Formula  Space group  Theory  Formation enthalpy [eV/atom]
Mg5NiAu6  Immm, #71  r2SCAN  -0.49
Rb6ICl5  C2/m, #12  r²SCAN+rVV10  -2.17
Hf2Ni2AlBi  I-42d, #122  r2SCAN  -0.53
SrCu2Al9  I41/amd, #141  r2SCAN  -0.16
Zr3S4  P-1  r2SCAN  -1.83
Rb5P4  C2/m, #12  r²SCAN+rVV10  -0.52
MgRh3Si7  R-3c, #167  r2SCAN  -0.48
NaLu(SeO4)2  C2/m, #12  r2SCAN  -1.63